compound & symmetry & system & method & remark & energy of substitution [eV] \\
\hline
CdAt3 & C2, #5 & I_{At} (site 1 of 4), substitution level 1/24 & PET-MAD-S 1.6+D3(BJ) (machine-learned potential) & doubtful: it relaxed to a cell whose proportions differ from the given one's by over 8% & -0.33 \\
Ga5AlN3As3 & P3m1, #156 & Sn_{Ga} (site 5 of 5), substitution level 1/15 & r²SCAN & - & 2.04 \\
chalcopyrite CdGeAs2 & I-42d & Cu substituting for Ge, 1 in 8 & PET-MAD-S 1.6 (machine-learned potential) & - & 1.30 \\
Ni2AgTe3 & P-3m1 & I substituting for Te, 1 in 18 & vdW-DF2 & doubtful: it includes the strain energy of another functional's geometry & -0.22 \\